Formula  Space group  System  experimental value  Functional  Theoretical bandgap energy [eV]
monoclinic Sb2AsSe2  C2/m  -  -  vdW-DF2  0.00
(100) monoclinic Fe6PtNi2 surface  C2/m  10.5 Å thin film  -  AM05  0.00
(010) monoclinic Pb3SnSe2Te2 surface  Cm  6.6 Å thin film  -  LDA  0.54
(110) orthorhombic ordered Hg0.5Zn0.5S0.5Se0.5 surface  P222_1  8.1 Å thin film  -  HLE17  1.95
HfTiNbPd  P4mm  -  -  r2SCAN  0.00
monoclinic ordered AgAl0.5In0.5Se2  C2  -  -  PBEsol  0.45
monoclinic ordered Sc2Se0.5S1.5Te  Cm  -  -  rVV10  0.26
(100) orthorhombic Ca2SnS4 surface  Pbam  17.6 Å thin film  bulk Ca2SnS4 (orthorhombic): band gap = 2.32 eV  sX-LDA  1.00
(110) cubic HgSnBi2 surface  Fm-3m  13.5 Å thin film  -  HSE06  0.00
KBH4  P42/nmc  (100) surface, 9.3 Å film  -  HSE06  6.49
(010) monoclinic ordered Cd0.8Zn0.2S0.6Se0.4 surface  Cm  4.1 Å thin film  -  HSE06  3.06
Ag3Cu2  P4/mmm  -  -  HISS  0.00
Sc2Te3  C2/m  (010) surface, 18.2 Å film  -  r2SCAN  0.59
orthorhombic BaHfSe3  Cmcm  -  -  optB88-vdW  0.38
(110) cubic NbMnIrAl surface  F-43m  6.4 Å thin film  -  HSE06  0.00
orthorhombic Ca2YAu3  Cmmm  -  -  r2SCAN  0.00